DFT results

- tetragonal Nb7Mo (100) (I4/mmm), 4.6 Å slab: DFT-r2SCAN specific surface energy 2.4 J m-2
- trigonal FeCo2 (P-3m1), substitutional Cu impurity at the Fe site (CuFe), 1 out of 12: SevenNet-l3i5 (machine-learned potential) substitutional energy -0.7 eV
- rhombohedral In2Al2BAs5 (R3m): DFT-r2SCAN volume per atom 23 Å³/atom
- monoclinic Cu2HgGeS3Se (Cm), substitutional In impurity at the Hg site (InHg), 1 out of 4: r2SCAN+D3(BJ)-ATM (remark: doubtful) total spin magnetic moment of the cell 0.167 Bohr magnetons, max. atomic spin moment ms 0.022 Bohr magnetons
- monoclinic Sr2PtZn (010) (P2_1/m), 6.6 Å slab: BEEF-vdW E_vac − EF 3.0 eV
- CoFe, film, in (110) orientation,, about 8 Å thick, with platinum in place of the outermost iron: DFT-PBEsol mean nearest-neighbour distance 2.413 Å, z_max − z_min of the atomic positions 6.125 Å, distance from a substituted site to the nearest host atom in the film 2.423 Å
- orthorhombic Cd2SSe (010) (Pmmn), 11.0 Å slab: HISS (remark: doubtful: it includes the strain energy of another functional's geometry) specific surface energy 0.3 J m-2
- monoclinic Ba2Zn2PAsO (Cm): DFT-r2SCAN electron band mass 0.31 m₀
- tetragonal Ta3Mo2Cr3N4 (P4mm), neutral Ta monovacancy (VTa) (site 3 of 3), 48 atoms per supercell: MS-B86bl (remark: doubtful) density of states within about 0.4 eV of the Fermi energy 0.367 states/eV per atom, spin polarization near the Fermi level -5.90 %, total spin magnetic moment of the cell 7.646 Bohr magnetons, max. atomic spin moment ms 2.315 Bohr magnetons
- tetragonal Ag4CuIn (110) (P4/mmm), 8.4 Å slab: DFT-HSE06 (remark: doubtful: it includes the strain energy of another functional's geometry) specific surface energy 0.8 J m-2
- rhombohedral Ca2PtNi3 (R-3m), neutral N interstitial (N(i)), 24 atoms per supercell: DFT-r2SCAN displacement d_max of the most displaced host atom 0.281 Å
- TiCu2 (P63/mmc): HSE12 magnetization M 0.7 Bohr magnetons per atom